Calculated properties

crystal	space group	system	method	DOS near E_F (about ±0.2 eV) [states/eV per atom]
YScTe	P4/nmm	(100) surface, 12.6 Å film	DFT (PBEsol)	0.951
Y₂NiZn	Fm3̄m	(110)-oriented surface, thickness t = 4.8 Å	DFT (PBEsol)	1.159